GGA-PBEsol run on rocksalt SnSb (Fm-3m), (110) slab, 12.9 Å film finished: density of states within about 0.2 eV of the Fermi level = 0.432 states/eV per atom
PBE+D3(BJ) run on Li2Zn2GaSb (Pm) finished: density of states within about 0.4 eV of the Fermi level = 0.185 states/eV per atom
GGA-PBEsol run on K4HgP2 (R-3m), barium on the potassium site (9-fold site), under +0.8% of biaxial strain in the (0001) plane, 6.25% Ba finished: lattice constant a = 5.654 Å, lattice constant c = 27.00 Å, mean distance from the doped site to its 9 nearest neighbours = 3.561 Å, change in volume per atom = 0.737 %
rev-vdW-DF2 run on PbZrSe2S (Cm) finished: volume = 26.6 Å³ per atom
GGA-PBE run on ordered GaP0.5Sb0.5 (Pmn21), (100) slab, 4.1 Å film finished: electron affinity = 3.73 eV
PET-OMAD-S (machine-learned potential) run on Ta3Ge4Si2 (C222), (001) slab, 13.4 Å film finished: surface energy = 1.65 J/m²
GGA-PBEsol run on half-Heusler VCoSb, tantalum on the vanadium site, 1 in 8 finished: net spin moment of the cell = 7.995 μB, largest spin moment on one atom = 1.469 μB
r2SCAN+SOC run on TiTaSi4 (Amm2), (010) surface, 7.1 Å film finished: work function = 4.73 eV
DFT-LDA run on PtNiGe2 (Pmn21), (100) slab, 7.1 Å film finished: calculated band gap = 0.00 eV
r²SCAN run on KPbP (Imma) finished: density = 5.500 g/cm³, mean distance to the nearest neighbour = 3.190 Å, lattice constant a = 6.178 Å, lattice constant b = 6.414 Å, lattice constant c = 8.450 Å, mean distance from Pb to its 6 nearest neighbours = 3.076 Å
GGA-PBE run on Pt4O4SeS3 (P3m1), sheet, 2 layers (remark: doubtful) finished: work function = 4.27 eV
GGA-PBE run on HfZrSi2O8 (I-4m2), In substituting for Si (site 2 of 2), 1 in 8 finished: calculated widest gap near the Fermi level = 4.387 eV, calculated gap between filled and empty levels = 0.000 eV
SevenNet-l3i5+D3(BJ) (machine-learned potential) run on Sb6SSe2Te6 (Cm), sheet, 2 layers finished: cleavage energy = 0.46 J/m²
HSE06@PBE run on MoS2, tungsten on the molybdenum site in a sheet, 1 in 12 finished: electron affinity = 3.71 eV
r²SCAN run on rock-salt NbC (Fm-3m), (110) surface, 7.9 Å film finished: surface energy = 3.26 J/m²; vs measured: NbC (Fm-3m): mean surface energy = 2.35 J/m²
MACE-MPA-0 (machine-learned potential) run on ScHf4N5 (I4/m) finished: bulk modulus = 271 GPa